{"formula": "Co_2 cluster on α-cristobalite SiO2(101) with 4.9 single silanols per nm²", "case": "most stable flat-lying geometry", "xc": "r2SCAN+rVV10", "remark": "may include a change of the surface itself", "r_min(Co-Co) within the cluster [Å]": 2.17, "minimum distance to surface O atoms [Å]": 2.03, "net Bader charge of the cluster [e]": 0.16, "μ_spin(cluster), Hirshfeld [μB]": 4.0, "cluster/support interaction energy with the isolated cluster kept at its adsorbed geometry (positive for attraction) [eV]": 1.29}
{"formula": "4-atom Co cluster on θ-TaN(0001) with a full layer of NH in the sites of the next N", "case": "most stable flat-lying geometry", "xc": "PBEsol", "remark": "an idealized termination", "r_min(Co-Co) within the cluster [Å]": 2.35, "minimum distance to surface N atoms [Å]": 1.77, "net Bader charge of the cluster [e]": 1.25, "μ_spin(cluster), Hirshfeld [μB]": 0.0, "cluster/support interaction energy with the isolated cluster kept at its adsorbed geometry (positive for attraction) [eV]": 8.53}